We ran PBEsol (partly with r2SCAN force constants) + T-matrix and Boltzmann transport on the point defect Co_Al in AlSb (space group #216) (1 × 10^20 defects per cm^3, each with charge -1 and 3 unpaired electrons, no phonon scattering by free carriers) (remark: the same calculation in r2SCAN missed its lab check on dopants that give free carriers; the defect's scattering is probably a little low; leaves out scattering by the defect's spin or reorientation) and found that its average defect scattering rate of 0.5 THz phonons from the force-constant difference alone is 0.026 ns⁻¹, its average defect scattering rate of 1 THz phonons from the force-constant difference alone is 0.60 ns⁻¹, its average defect scattering rate of 1.5 THz phonons from the force-constant difference alone is 6.3 ns⁻¹, its average defect scattering rate of 2 THz phonons from the force-constant difference alone is 19 ns⁻¹ and its average defect scattering rate of 3 THz phonons from the force-constant difference alone is 5.9 ns⁻¹.

We ran PBEsol (partly with r2SCAN force constants) + T-matrix and Boltzmann transport on the point defect Cr_Ga in α-Ga2O3 (charge state 0, 3 unpaired spins, defect concentration 1e20 cm⁻³) (remark: the same calculation in r2SCAN missed its lab check; leaves out scattering by the defect's spin or reorientation) and found that its average defect scattering rate of 1.5 THz phonons from the force-constant difference alone is 0.15 ns⁻¹, its average defect scattering rate of 2 THz phonons from the force-constant difference alone is 0.47 ns⁻¹, its average defect scattering rate of 3 THz phonons from the force-constant difference alone is 2.6 ns⁻¹, its average defect scattering rate of 4 THz phonons from the force-constant difference alone is 11 ns⁻¹, its average defect scattering rate of 6 THz phonons from the force-constant difference alone is 15 ns⁻¹ and its average defect scattering rate of 8 THz phonons from the force-constant difference alone is 17 ns⁻¹.

We ran HSE06 (partly with r2SCAN force constants) + T-matrix and Boltzmann transport on the point defect Be_Ga in ZnInGaO4 (space group #160) (modeled as ordered, q = -1 defects at 1E20/cm³, no phonon scattering by electrons or holes) (remark: the same calculation in r2SCAN missed its lab check on dopants that give free carriers; the defect's scattering is probably a little low; the real, disordered material conducts heat much less well) and found that its average defect scattering rate of 0.5 THz phonons from the force-constant difference alone is 0.018 ns⁻¹ and its average defect scattering rate of 1.5 THz phonons from the force-constant difference alone is 1.5 ns⁻¹.

We ran r2SCAN + T-matrix and Boltzmann transport on Sr on Zn's site in wurtzite ZnO (space group P63mc) (neutral, 1e20 defects/cm³) (remark: this method missed its lab check; the longest shear waves are probably too slow) and found that its average defect scattering rate of 0.5 THz phonons from the force-constant difference alone is 0.12 ns⁻¹ and its average defect scattering rate of 1 THz phonons from the force-constant difference alone is 2.0 ns⁻¹.

When the point defect Co_Si in zinc-blende Ge0.5Si0.5 (ordered structure, neutral charge state with 1 unpaired electron, defect concentration 1×10²⁰ cm⁻³) is calculated with r2SCAN + T-matrix and Boltzmann transport (remark: this method missed its lab check; leaves out scattering by the defect's spin or reorientation; rough, as its electronic state depends on the k-points; the real, disordered material conducts heat much less well), the average defect scattering rate of 0.5 THz phonons from the force-constant difference alone is 0.19 ns⁻¹, the average defect scattering rate of 1 THz phonons from the force-constant difference alone is 4.7 ns⁻¹, the average defect scattering rate of 1.5 THz phonons from the force-constant difference alone is 78 ns⁻¹, the average defect scattering rate of 2 THz phonons from the force-constant difference alone is 220 ns⁻¹, the average defect scattering rate of 3 THz phonons from the force-constant difference alone is 81 ns⁻¹ and the average defect scattering rate of 4 THz phonons from the force-constant difference alone is 76 ns⁻¹.

We ran r2SCAN + T-matrix and Boltzmann transport on interstitial Fe in wurtzite AlN (space group P63mc) (charge +3, 1 unpaired electron, no free-carrier scattering, 1e20 defects/cm³) (remark: this method missed its lab check on dopants that give free carriers; the defect's scattering is probably a little low; leaves out scattering by the defect's spin or reorientation) and found that its average defect scattering rate of 2 THz phonons from the force-constant difference alone is 0.21 ns⁻¹, its average defect scattering rate of 3 THz phonons from the force-constant difference alone is 1.2 ns⁻¹, its average defect scattering rate of 4 THz phonons from the force-constant difference alone is 4.6 ns⁻¹, its average defect scattering rate of 6 THz phonons from the force-constant difference alone is 140 ns⁻¹, its average defect scattering rate of 8 THz phonons from the force-constant difference alone is 120 ns⁻¹ and its average defect scattering rate of 12 THz phonons from the force-constant difference alone is 210 ns⁻¹.

When the point defect C_Zn in zinc-blende ZnSe (neutral defects at 1e20 cm⁻³) is calculated with PBEsol (partly with r2SCAN force constants) + T-matrix and Boltzmann transport (remark: the same calculation in r2SCAN missed its lab check; from a small supercell, whose images affect the defect strongly), the average defect scattering rate of 0.5 THz phonons from the force-constant difference alone is 0.41 ns⁻¹, the average defect scattering rate of 1 THz phonons from the force-constant difference alone is 14 ns⁻¹, the average defect scattering rate of 1.5 THz phonons from the force-constant difference alone is 73 ns⁻¹, the average defect scattering rate of 2 THz phonons from the force-constant difference alone is 33 ns⁻¹ and the average defect scattering rate of 3 THz phonons from the force-constant difference alone is 19 ns⁻¹.

We ran PBEsol (partly with r2SCAN force constants) + T-matrix and Boltzmann transport on the point defect Al_i in zinc-blende InAs (space group #216) (+3 charge state, 1 × 10²⁰ defects per cm³, excluding phonon scattering by free carriers) (remark: the same calculation in r2SCAN missed its lab check on dopants that give free carriers; the defect's scattering is probably a little low; the host's gap nearly or wholly closes in this functional) and found that its average defect scattering rate of 0.5 THz phonons from the force-constant difference alone is 0.054 ns⁻¹, its average defect scattering rate of 1 THz phonons from the force-constant difference alone is 10 ns⁻¹, its average defect scattering rate of 1.5 THz phonons from the force-constant difference alone is 79 ns⁻¹ and its average defect scattering rate of 2 THz phonons from the force-constant difference alone is 63 ns⁻¹.